LDA on r2SCAN+rVV10 geometries run on SrVO3/t-KNbO3 (P4mm)/SrVO3 (001) junction with VO2-terminated electrodes at zero bias (short circuit), 17 cation planes thick, ending in KO, cubic perovskite SrVO3 strained to fit the film, abrupt single-domain model (remark: not checked against measurements; sensitive to the k-mesh; sensitive to spin; carriers spilled into the film in r2SCAN+rVV10, so barriers and fields reflect a pinned band edge, not the interface) finished: electric field across the film thickness (negative when opposing the polarisation) = -0.5 MV/cm
DFT (r2SCAN) run on O vacancy in the vicinity of the a-InGa3Zn2O8/a-HfO2 interface, 5.5 Å into the amorphous HfO2 from interface 2, at a site bonded to 4 Hf, Fermi level at the VBM of amorphous InGa3Zn2O8, against O2 molecules (remark: one site in one model; a nearby site is lower; a lower state of another sort isn't counted; a lower structure may be missing; not checked against measurements) finished: ΔH_f (q = +2) = 1.35 eV
DFT (r2SCAN) run on Si at the fcc Ir Σ7 (321)[-111] symmetric tilt GB, substituting for Ir 1.4 Å from the boundary plane, one solute atom per 0.83 nm² (remark: this method missed its lab check) finished: solute binding energy relative to a substitutional site in bulk Ir, negative if bound = -0.35 eV
ωB97M-V//ωB97X-D3(BJ) run on gaseous SiF2(SH), name: difluoro(sulfanyl)silicon finished: weight of Si-centered 3p orbitals in the vertical-ionization hole orbital = 30 %, weight of Si-centered 3s orbitals in the vertical-ionization hole orbital = 29 %, weight of S-centered 3p orbitals in the vertical-ionization hole orbital = 23 %, weight of F-centered 2p orbitals in the vertical-ionization hole orbital = 12 %, fraction of the vertically ionized orbital outside the occupied free-atom shells = 6 %, root-mean-square (RMS) radius of the orbital from which the electron is removed in vertical ionization = 1.8 angstrom
LDA on r2SCAN+rVV10 geometries run on 180° domain wall on (010) in polar orthorhombic (Pca21) HfO2, with the tetragonal pattern kept and the polar layers shifted by half a cell, at -1% biaxial strain across the polar axis (remark: not checked against measurements) finished: areal energy density of the domain wall = 419.5 mJ/m², areal energy barrier for the whole domain wall to move by one step, oxygen not leaving its cation tetrahedron = 171.6 mJ/m²
LC-ωPBE run on trivalent Si center back-bonded to two N atoms and one O atom near the Si(001)/Si2N2O interface, 3.5 Å into the amorphous Si2N2O from interface 1, total charge 0, reaction: Si• + H2 → Si-H + H (remark: one path at one site in one model; not checked against measurements) finished: E_a (forward) = 0.25 eV, reverse barrier = 0.18 eV, energy of the final state relative to the initial state = 0.07 eV
r2SCAN+rVV10 run on AbA-BcB-AbA-BcB-stacked 4-layer WSe2, sites lettered from the bottom, anions in capitals finished: lattice constant (fixed at the monolayer value) = 3.303 angstrom, potential step (top vacuum minus bottom vacuum) = -47.1 mV, out-of-plane dipole moment per unit area P_2D (positive upward) = -0.417 pC/m
r2SCAN with HSE06 band edges + a polaron self-interaction correction run on β-Ga2O3 (space group C2/m), Zn substitutional on Ga, on the 4i site with 4 O neighbours at a mean 1.85 Å (remark: the host's gap may be too narrow; this method missed its lab check) finished: trap level E_t − E_v (−/0) = 1.47 eV, trap depth E_c − E_t (−/0) = 2.72 eV [experiment: Ga2O3 (β, C2/m): defect level above the valence band = 0.79 eV (film, for Zn, deep acceptor, Zn on Ga site, Mg-Zn co-doped, optical absorption)]
r2SCAN-D4//PBE0-D3(BJ) run on gas-phase reaction Ir(EtCp)(cod) → Ir(cod) + EtCp, cod: 1,5-cyclooctadiene (remark: not checked against measurements) finished: bond dissociation enthalpy (BDE) at 298 K = 447.7 kJ mol⁻¹
ωB97M-V//ωB97X-D3(BJ) run on the gas-phase dissociative electron attachment e⁻ + Hf(NMe2)3(OEt) → Hf(NMe2)2(OEt)⁻ + NMe2 (remark: not checked against measurements) finished: 0 K thermochemical limit for the reaction = 3.90 eV
r2SCAN-D4/SMD//B3LYP-D4 run on solution-phase reaction HCl + Ga(OH)2(OGa(OH)2(H2O))(H2O) → GaCl(OH)2(H2O) + Ga(OH)3(H2O) (H2O solvent), undissociated molecules at 1 mol/L in pure water, no explicit solvent (remark: checked against only a few measurements) finished: Gibbs free energy of reaction at 25 °C = -20.9 kJ mol⁻¹
r2SCAN+rVV10 run on free-standing wurtzite (P6_3mc) AlN(10-10) slab with 6 cation layers, 3×2 cell, bare (remark: not checked against measurements; the k-mesh can miss a band edge) finished: ionization energy averaged over both surfaces = 5.85 eV, electron affinity E_vac − E_C (avg. of both sides) = 2.64 eV, calculated energy gap (counting any surface states) = 3.2 eV